Calculated properties

amorphous ZrO2 between TiN(001) electrodes with 5.2 more O per nm², added O atom (bonded to 5 Ti at 2.00 to 2.31 Å; in the electrode's outer plane) at O on N's site (in the electrode's outer plane) in a stack; r2SCAN ΔSCF (remark: atoms' shifts narrowly missed their lab check; one small model of the interface; the shift's zero is unsure by a few tenths of an eV); O 1s binding energy shift with respect to the average in defect-free amorphous ZrO2 at 3–5.5 Å from the metal 0.44 eV
α-cristobalite SiO2(101) with 4.9 single silanols per nm², O atom (in C9H24N3O3Zr; bonded to O and C; accepting 2 H bonds from O) of the adsorbed product of the step O-Zr(NEtMe)3* + O3 → O-Zr(NEtMe)2(NMeCHMe-OOOH)* (earlier: Zr(NEtMe)4 binds at O-H and loses NEtMe as HNEtMe), coverage 0.61 per nm²; PBEsol ΔSCF on r2SCAN+rVV10 geometries (remark: not checked against measurements; the product may have lower forms; less sure, as electrons probably drifted into a level that the hole pulls down); O 1s binding energy minus that of O bonded to O in gaseous O3 -3.21 eV
a-GaZnO (Ga:Zn = 2:1), O atom (neighbours Ga at 1.87 Å (which has 4 O), Ga at 1.89 Å (4 O), Ga at 2.15 Å (5 O)), defect-free, quenched sample 5; r2SCAN ΔSCF (remark: not checked against measurements; a learned potential made the glass); core-electron binding energy shift ΔCEBE of O 1s from the O mean in the defect-free film -0.11 eV
(110) surface of tungsten with a 2×1 superstructure of oxygen in threefold hollows at half-monolayer coverage, O atom (in ClMoO2; bonded to Mo, and to W of the surface; one of 2 alike) of the adsorbed product of the step MoO2Cl2 → MoO2Cl* + Cl*, coverage 0.88 per nm²; PBEsol ΔSCF on r2SCAN+rVV10 geometries (remark: not checked against measurements; the product may have lower forms); BE(O 1s) + Φ(adsorbate-free surface) − BE(O 1s, O bonded to Mo in MoO2Cl2 gas) -3.04 eV
(010)-oriented monoclinic HfO2 between two (001)-oriented TiN electrodes with O added at an areal density of 3.7 nm⁻², O atom (bonded to 2 Hf at 1.97 to 2.12 Å and 1 La at 2.25 Å; bonded to the added La; 4.4 Å into the monoclinic HfO2(010) from the electrode's outer plane) at La on Hf's site (2.8 Å into the monoclinic HfO2(010) from the electrode's outer plane) in a stack; LAK ΔSCF on r2SCAN geometries (remark: atoms' shifts narrowly missed their lab check; one small model of the interface; the shift's zero is unsure by a few tenths of an eV); O 1s core-level binding-energy shift ΔE_B from the mean peak position 3 to 5.5 Å from the metal in monoclinic HfO2(010) with the defect absent -0.83 eV
a-InZnO (In:Zn = 2:1), O atom (neighbours Zn at 1.90 Å (which has 4 O), Zn at 1.93 Å (4 O), Zn at 1.97 Å (3 O), Zn at 1.98 Å (4 O); 2.95 Å from the defect) at interstitial H (charge -1; as H on metal; nearest metals Zn at 1.6 Å, Zn at 1.8 Å, Zn at 2.9 Å, In at 2.9 Å and In at 3.1 Å); LAK ΔSCF on r2SCAN geometries (remark: not checked against measurements; a learned potential made the glass; usually not the lowest form at this charge; without the cell's charged background, about 0.2 eV higher per unit of positive charge); core-electron binding energy shift ΔCEBE of O 1s from the O mean in the defect-free film 0.39 eV
pristine hexagonal La2O3(0001), surface O atom (bonded to H and 3 La; donating an H bond to Cl; 0.4 Å above the adsorbate-free surface's top heavy atom) beside reacted HCl (split into Cl (on La) and H (on O)), coverage 0.83 per nm²; PBEsol ΔSCF on r2SCAN+rVV10 geometries (remark: its lab check passed, but had no case like this; the substrate's O line converged slowly; other products may be lower; a little less sure, as it converged slowly); O 1s relative binding energy (substrate line set to zero) 2.29 eV
Si(001)/SiO2/Hf0.5Zr0.5O2 stack, O atom (bonded to 1 H at 0.97 Å, 1 Si at 1.70 Å and 1 Zr at 2.22 Å; bonded to the added H; 2.3 Å into the amorphous SiO2 from the SiO2/Hf0.5Zr0.5O2 interface nearest the channel's lower face) at interstitial H (charge +1; 2.8 Å into the amorphous SiO2 from the SiO2/Hf0.5Zr0.5O2 interface nearest the channel's lower face) in a stack; PBEsol ΔSCF on HSE06 geometries (remark: atoms' shifts narrowly missed their lab check; one small model of the interface; a final state kept from drawing electrons into an empty level); O 1s XPS chemical shift from the mean line inside the amorphous SiO2 on the top face of the channel in the defect-free stack 1.29 eV; initial-state part of the O 1s shift relative to the mean line inside the amorphous SiO2 on the channel's upper face without the defect 1.34 eV; final-state effect on the O 1s core-level shift relative to the mean O 1s line of pristine amorphous SiO2 on the channel's upper face -0.05 eV
amorphous InGaZnO4 with an amorphous HfO2 overlayer, O atom (bonded to 4 Hf at 2.20 to 2.46 Å; 1.3 Å from the defect's centre; 3.0 Å into the amorphous HfO2 from the interface) at an O vacancy (charge +2; 3.7 Å into the amorphous HfO2 from the interface) in a stack; r2SCAN ΔSCF on HSE06 geometries (remark: atoms' shifts narrowly missed their lab check; one small model of the interface; includes a wider rearrangement of the stack); O 1s binding energy shift with respect to the same atom without the defect 0.61 eV
amorphous Al2O3 on amorphous InGaZn4O7, O atom (bonded to 3 Al at 1.82 to 1.88 Å and 1 Zn at 2.23 Å; 4.6 Å from the defect's centre; 0.2 Å into the amorphous Al2O3 from the interface) at an O vacancy (charge +2; 2.2 Å into the amorphous InGaZn4O7 from the interface) in a stack; r2SCAN ΔSCF on HSE06 geometries (remark: atoms' shifts narrowly missed their lab check; one small model of the interface); O 1s binding energy shift with respect to the same atom without the defect 0.78 eV
amorphous In-Ga-Zn-O (In:Ga:Zn = 2:1:1), O atom (of a hydroxyl; neighbours In at 2.12 Å (which has 6 O), In at 2.12 Å (6 O); H at 0.966 Å; 0.97 Å from the defect) at interstitial H (charge +1; as a hydroxyl; nearest metals In at 2.5 Å, In at 2.5 Å, Ga at 2.5 Å, Ga at 2.5 Å and In at 2.9 Å); r2SCAN ΔSCF (remark: a learned potential made the glass; without the cell's charged background, about 0.2 eV higher per unit of positive charge); core-electron binding energy shift ΔCEBE of O 1s from the O mean in the defect-free film 1.69 eV
amorphous In3GaZn2O8 with an amorphous Al2O3 overlayer, O atom (bonded to 2 Al at 1.72 to 1.83 Å and 1 Zn at 1.92 Å; 0.6 Å into the amorphous Al2O3 from the interface) in a stack; r2SCAN ΔSCF on HSE06 geometries (remark: atoms' shifts narrowly missed their lab check; one small model of the interface); core-level shift (CLS) of O 1s from its mean binding energy at interior sites of the amorphous Al2O3 -0.51 eV
non-crystalline Ga2O3, O atom (neighbours Ga at 1.85 Å (which has 4 O), Ga at 1.87 Å (4 O), Ga at 1.93 Å (4 O)), defect-free, quenched sample 6; HSE06 ΔSCF on r2SCAN geometries (remark: not checked against measurements; a learned potential made the glass); core-electron binding energy shift ΔCEBE of O 1s from the O mean in the defect-free film 0.43 eV
amorphous In-Ga-Zn oxide (In:Ga:Zn = 3:2:1), O atom (neighbours Ga at 1.81 Å (which has 4 O), Zn at 2.06 Å (5 O), In at 2.23 Å (6 O), In at 2.31 Å (6 O); 2.72 Å from the defect) at an O vacancy (charge +2; the missing O was bonded to 1 In, 2 Ga and 1 Zn; nearest metals Zn at 2.4 Å, Ga at 2.5 Å, In at 2.8 Å, Ga at 2.9 Å and Ga at 3.5 Å); HSE06 ΔSCF on r2SCAN geometries (remark: not checked against measurements; a learned potential made the glass; without the cell's charged background, about 0.2 eV higher per unit of positive charge); core-electron binding energy shift ΔCEBE of O 1s from the O mean in the defect-free film 0.68 eV
amorphous ZrO2 on amorphous Al2O3, O atom (bonded to 4 Zr at 2.08 to 2.36 Å; 2.3 Å from the defect's centre; 5.9 Å into the amorphous ZrO2 from the interface) at an O vacancy (charge 0; 5.6 Å into the amorphous ZrO2 from the interface) in a stack; HSE06 ΔSCF (remark: atoms' shifts narrowly missed their lab check; one small model of the interface); O 1s binding energy shift with respect to the same atom without the defect 0.04 eV
amorphous SiO2 with an amorphous Al2O3 overlayer, O atom (bonded to 1 Si at 1.70 Å and 2 Al at 1.78 to 1.86 Å; 4.0 Å from the defect's centre; 0.6 Å into the amorphous Al2O3 from the interface) at an O vacancy with added 2 H (charge +4; 2.4 Å into the amorphous Al2O3 from the interface) in a stack; HSE06 ΔSCF (remark: atoms' shifts narrowly missed their lab check; one small model of the interface; includes a wider rearrangement of the stack; an unsure alignment; atoms move off their sites; the passivant doesn't stay bonded at the defect); O 1s binding energy shift with respect to the same atom without the defect 1.87 eV
hydroxylated monoclinic ZrO2(-111), with 4.5 bridging OH per nm², O atom (bonded to S, and to Zr of the surface) of intact adsorbed MeSO3H, coverage 0.75 per nm²; r2SCAN ΔSCF on r2SCAN+rVV10 geometries (remark: not checked against measurements; at best metastable, as a reacted form is lower; a bond of the surface opens); ΔBE(O 1s) relative to gas-phase MeSO3H (O bonded to S) -1.26 eV; initial-state part of the O 1s shift (relative to O bonded to S in gaseous MeSO3H) 0.31 eV; final-state (screening) part of the O 1s shift (relative to O bonded to S in gaseous MeSO3H) -1.57 eV
amorphous In-Ga-Zn-O (In:Ga:Zn = 2:1:3), random atom, defect-free; LAK ΔSCF on r2SCAN geometries (remark: not checked against measurements; a learned potential made the glass); mean O 1s core-level binding-energy shift over the 5 sites bonded to 2 In, 1 Ga and 1 Zn (relative to the O mean in the defect-free film) 0.09 eV; relative O 1s binding energy (O mean in the defect-free film set to zero), mean across the 8 sites with 2 In + 2 Zn coordination -0.07 eV; relative O 1s binding energy (O mean in the defect-free film set to zero), mean across the 6 sites with 3 In + 1 Zn coordination -0.15 eV; mean O 1s core-level binding-energy shift over the 4 sites bonded to 1 In, 1 Ga and 1 Zn (relative to the O mean in the defect-free film) 0.07 eV; mean O 1s core-level binding-energy shift over the 11 sites bonded to 1 In, 1 Ga and 2 Zn (relative to the O mean in the defect-free film) 0.21 eV; relative O 1s binding energy (O mean in the defect-free film set to zero), mean across the 4 sites with 1 In + 3 Zn coordination -0.31 eV
amorphous In-Ga-Zn-O (In:Ga:Zn = 2:3:1), O atom (of a hydroxyl; neighbours Zn at 2.01 Å (which has 5 O), Ga at 2.16 Å (5 O), In at 2.31 Å (5 O); H at 0.967 Å; 0.97 Å from the defect) at interstitial H (charge -1; as a hydroxyl; nearest metals Zn at 2.4 Å, In at 2.5 Å, In at 2.5 Å, Ga at 2.7 Å and Ga at 2.7 Å); HSE06 ΔSCF on r2SCAN geometries (remark: a learned potential made the glass; metals trap two of the electrons, and in HSE06 such forms are almost never as stable as charge +1; without the cell's charged background, about 0.2 eV higher per unit of positive charge); core-electron binding energy shift ΔCEBE of O 1s from the O mean in the defect-free film 0.98 eV
amorphous Ta2O5 with a surface OH density of 4.7 nm⁻², O atom (in C6H17HfN2O; bonded to H and Hf; accepting 2 H bonds from O) of the adsorbed product of the step O-Hf(NEtMe)3* + H2O → O-Hf(NEtMe)2(OH)* + HNEtMe (earlier: Hf(NEtMe)4 binds at O-H and loses NEtMe as HNEtMe), coverage 0.79 per nm²; r2SCAN ΔSCF on r2SCAN+rVV10 geometries (remark: not checked against measurements; one small patch, and a learned potential made the glass; the surface is metastable, as it has a lower form; the product may have lower forms); oxygen 1s core-electron binding energy shift (ΔCEBE) from O bonded to 2 H in gaseous H2O -3.74 eV; O 1s XPS shift due to initial-state effects, relative to O with 2 bonded H neighbors in H2O vapor -0.65 eV; final-state contribution to the O 1s core-level shift relative to O bonded to 2 H in gas-phase H2O -3.09 eV
a-InZnO (In:Zn = 1:2), O atom (neighbours Zn at 1.94 Å (which has 4 O), Zn at 1.95 Å (4 O), Zn at 2.06 Å (4 O), In at 2.07 Å (5 O)), defect-free, quenched sample 6; LAK ΔSCF on r2SCAN geometries (remark: not checked against measurements; a learned potential made the glass); core-electron binding energy shift ΔCEBE of O 1s from the O mean in the defect-free film 0.16 eV
amorphous HfO2 with a surface OH density of 6.7 nm⁻², O atom (in C9H21O3Ti; bonded to C and Ti, and to Hf of the surface) of the adsorbed product of the step O-H* + Ti(OiPr)4 → O-Ti(OiPr)3* + iPrOH, coverage 0.84 per nm²; PBEsol ΔSCF on r2SCAN+rVV10 geometries (remark: not checked against measurements; one small patch, and a learned potential made the glass; the product may have lower forms); O 1s XPS chemical shift vs. O bonded to C and Ti in gaseous Ti(O-i-Pr)4 -0.82 eV
amorphous SiO2 with an amorphous HfO2 overlayer, O atom (bonded to 1 O at 1.45 Å, 1 Si at 1.75 Å and 1 Hf at 2.33 Å; bonded to the added O; 1.7 Å into the amorphous SiO2 from the interface) at interstitial O (charge 0; 2.2 Å into the amorphous SiO2 from the interface) in a stack; PBEsol ΔSCF on HSE06 geometries (remark: atoms' shifts narrowly missed their lab check; one small model of the interface; a final state kept from drawing electrons into an empty level); O 1s binding energy shift with respect to the same atom without the defect 1.45 eV; initial-state O 1s binding energy shift relative to the same atom in the defect-free structure 1.75 eV; O 1s ΔBE, final-state part (with defect minus without, same atom) -0.30 eV
model 2 of the GeO2/Ge(001) interface, O atom (bonded to 2 Ge at 1.75 to 1.76 Å with an angle of 121°; 2.1 Å from the defect's centre; 0.7 Å into the amorphous GeO2 from the interface) at a Ge dangling bond (backed by two O and one Ge) with added F (charge 0; 1.7 Å into the amorphous GeO2 from the interface) in a stack; r2SCAN ΔSCF on HSE06 geometries (remark: atoms' shifts narrowly missed their lab check; one small model of the interface); O 1s core-electron binding energy shift (ΔCEBE), zeroed at the interior average of the amorphous GeO2 film without the defect -0.89 eV